formula & symmetry & case & method & result \\
\hline
Ga4AuSb & R-3m & - & HLE17 & N(E) within ~0.2 eV of E_F 0.416 states/eV per atom \\
CdNaF3 & R3c & +2% strain applied along the [11-20] axis & SevenNet-l3i5 (machine-learned potential) & E(ε) − E(0) 1.009 meV per atom; axial stress under uniaxial loading (tensile positive) 1.103 GPa \\
In4Na4As3P & P1 & - & r2SCAN+SOC & harmonic mean of the directional hole effective masses 0.475 mₑ \\
C4H5N3O2 & P1 & - & HSE06+D3 & calculated band gap 3.4 eV \\
GaZn2AgS2Se2 & Cm & - & LMBJ & electron effective mass m* 0.30 mₑ \\
D019 SnMn3 & - & - & SevenNet-0 (machine-learned potential) & enthalpy of formation 0.2 eV atom⁻¹ \\
CdBr2 & - & two-dimensional crystal & DFT-PBEsol & enthalpy of formation -1.0 eV atom⁻¹ \\
Cd4BeS5 & R3m & - & PET-MAD-S 1.6 (machine-learned potential) & volume 23 A^3/atom \\
CaSbSe2F & P4/nmm & - & DFT (LDA) & volume 22 A^3/atom \\
HgMgS2 & P3m1 & at 2 gigapascals & DFT-r2SCAN & volume 24 A^3/atom \\
TiSn2Pt2Se10 & P3m1 & - & r2SCAN+rVV10 & a-axis lattice constant 3.742 Å; unit-cell edge length c 29.05 Å; density ρ 6.905 g/cm3; average nearest-neighbor distance 2.603 Å \\
Ir5Ni3 & Cmmm & - & DFT (LDA) & N(E) within ~0.2 eV of E_F 1.648 states/eV per atom \\
LiPt3 & Pm-3m & - & DFT-r2SCAN & volume 14 A^3/atom \\
TiTaHfCo6Si6 & Fmm2 & at 10 gigapascals & DFT-r2SCAN & volume 12 A^3/atom \\
FrK2NbO4 & I-42m & +1.5% shear strain between [110] and [001] & PET-MAD-S 1.6 (machine-learned potential) & E(ε) − E(0) -0.015 meV per atom; shearing stress 0.097 GPa \\
wurtsalt ZrZnN2 & P3m1 & - & BLYP & harmonic mean of the directional hole effective masses 0.482 mₑ \\
IrRbCsCl4Br2 & I-4m2 & - & PET-OMat-S (machine-learned potential) & elastic constant C44 6.19 GPa; ν (Hill average) 0.290; longitudinal acoustic velocity (polycrystalline average) 1.979 km/s; v_t (polycrystal) 1.077 km/s; θ_D^el 112.1 K \\
Ge2Sn3ZnO6 & P4mm & at 2 gigapascals & DFT-HSE06 & electron effective mass m* 0.33 mₑ \\
PdCoLaSb2 & P4/nmm & - & SevenNet-0 (machine-learned potential) & volume 21 A^3/atom \\
IrNb3 & Pm-3n & -0.5% strain applied along the [111] axis & DFT-r2SCAN & N(E) within ~0.2 eV of E_F 0.602 states/eV per atom; E(ε) − E(0) 0.359 meV per atom; axial stress under uniaxial loading (tensile positive) -1.151 GPa \\
CrV2NbN4 & Cmmm & - & DFT-r2SCAN & magnetic moment per atom 0.7 μB per atom \\
Cd2SnSTe2 & C2/m & - & DFT-r2SCAN & volume 27 A^3/atom \\
BiPb4SbBr2 & Cmmm & - & SevenNet-l3i5 (machine-learned potential) & volume 34 A^3/atom \\
TiV2Mo & Fm-3m & - & LAK & volume 15 A^3/atom \\